DFT results

At the r2SCAN level, TaAuZn intermetallic (F-43m, no. 216) shows a ΔH_f of 0.10 eV per atom.
According to r2SCAN, Sr2LuTaO6 (I4/m) has an average volume per atom of 13.8 Å3/atom.